Simulation summary

initially clean bixbyite In2O3(111) with 5.1 O atoms per nm² each replaced by 2 Cl, lateral cell area of 1.78 nm² by r²SCAN+rVV10 (remark: a rebuilt layer, which a real surface needn't reach) => ΔE_vac vs. the unmodified surface (referenced to the potential deep in the slab) 1.72 eV
ferroelectric Pca21-phase Hf0.5Zr0.5O2 with uncompensated V_O (1.56% of O sites), zero stress, one Hf16Zr16O63 SQS supercell, best unconstrained minimum-energy path found for switching 32 f.u. by r²SCAN+rVV10 (remark: the saddle is unconfirmed) => V‡ per cation site 33.12 Å3, theoretical VBM–CBM gap (at the transition state) 1.95 eV
formation of cyclo[CCCHCHCHCH]* and H* from cyclo[CCHCHCHCHCH]* on the Ru(10-15) facet by rev-vdW-DF2 (remark: not checked against measurements) => ΔE_rxn (species adsorbed separately) 0.05 eV
free-standing (100)-cut slab of Pbca TiO2 (brookite) containing 6 layers of metal atoms, Miller indices referred to a 9.2 × 5.4 × 5.1 Å cell, 1 NH3 adsorbed per 28 Å² surface cell on each side by r²SCAN+rVV10 (remark: not checked against measurements) => average bond length d_avg in cation layer 1 from the surface (mean of both sides of the slab) 1.895 Å, average bond length d_avg in cation layer 2 from the surface (mean of both sides of the slab) 1.940 Å, average bond length d_avg in cation layer 3 from the surface (mean of both sides of the slab) 1.944 Å